First-principles data

At the rVV10 level, NbSn4S6Se4 (P3m1) shows an average DOS within approximately ±0.4 eV of the Fermi level of 0.226 states/eV per atom.

At the r²SCAN+SOC level, C5 Nb1 Si3 W1 (No. 156) shows an average DOS within approximately ±0.4 eV of the Fermi level of 0.282 states/eV per atom.

At the LDA level, Co2 Ni1 Si2 Ti1 (No. 31) shows an average DOS within approximately ±0.4 eV of the Fermi level of 0.783 states/eV per atom.

According to GGA-PBEsol, neutral antisite Mg on the Pd sublattice (Mg_Pd) (next to 6 Au, 2 Mg and 4 Pd) in Au5 Mg2 Pd5 (No. 12) (36-atom simulation cell) has an average DOS within approximately ±0.4 eV of the Fermi level of 0.354 states/eV per atom.